PBEsol predicts that a sheet of In3GaSeS3 has an enthalpy of mixing from the two-dimensional end members In3GaSe4 and In3GaS4 of the same structure type of 0.294 meV/atom.